| formula | symmetry | functional | V/N [A^3/atom] |
|---|---|---|---|
| trigonal AsCuIrSb | P3m1, no. 156 | PET-OMat-S (machine-learned potential) | 18.6 |